crystal & space group & system & functional & remark & E_f [eV per atom] \\
\hline
CdSnMg2Te4 & I-4 & - & LDA & - & -0.45 \\
ordered AlP0.6As0.4 & C2 & - & PBEsol & - & -0.52 \\
HfPtO4 & Cmmm & started as P2/m & r²SCAN+rVV10 & doubtful: it includes the strain energy of another functional's geometry & -2.28 \\
In3BSb4 & P4/mmm & - & HSE06 & doubtful: it includes the strain energy of another functional's geometry & 0.38 \\
InZnVF6 & P312 & spins ferromagnetic & TM & doubtful: it includes the strain energy of another functional's geometry & -2.42 \\
Li2HgSnS2Te2 & P1 & - & PBEsol+D3 & doubtful: it includes the strain energy of another functional's geometry & -0.56 \\
Pt4S & P-42_1c & - & PBEsol & - & 0.09 \\
NiCuCl6 & R-3 & - & TPSS & doubtful: it includes the strain energy of another functional's geometry & -0.28 \\